DFT results

r²SCAN run on a Ge dangling bond (backed by three Si) with added F near the interface of SiO2 on relaxed Si0.75Ge0.25(001), 0.6 Å into the Si0.75Ge0.25 from interface 2 (remark: one site in one model; shallow levels aren't counted; a lower structure may be missing) finished: charge state stable throughout the band gap of Si0.75Ge0.25 = 0.00 e
r²SCAN run on V_O near the interface of HfO2/SiO2 on Si0.75Ge0.25(001) pseudomorphically strained to Si, a-SiO2 region, 2.8 Å from interface 1 (top face of Si0.75Ge0.25(001) facing SiO2), 2-fold coordinated to Si (remark: one site in one model; shallow levels aren't counted) finished: charge state stable throughout the band gap of Si0.75Ge0.25 = 0.00 e